Simulation summary

ZrNF [P21/c] by r2SCAN+D4 → formation energy per atom -2.89 eV atom⁻¹
RbB3O5 [C2/c] by DFT (r2SCAN) → formation energy per atom -2.57 eV atom⁻¹
NaLiCu2O4 [P-1] by DFT (r2SCAN) → formation energy per atom -1.18 eV atom⁻¹
Be2PdS3 [No. 44] by DFT (r2SCAN) → formation energy per atom -0.73 eV atom⁻¹
CsNa2Au3Bi2 [R-3m] by r2SCAN+rVV10 → formation energy per atom -0.36 eV atom⁻¹
KSr3Ge4 [Pmm2] by DFT-PBEsol → formation energy per atom -0.52 eV atom⁻¹
Rb2MgSnCl6 [No. 4] by r2SCAN+rVV10 → formation energy per atom -1.96 eV atom⁻¹
Pt2CuGe3 [No. 115] by DFT (r2SCAN) → formation energy per atom -0.23 eV atom⁻¹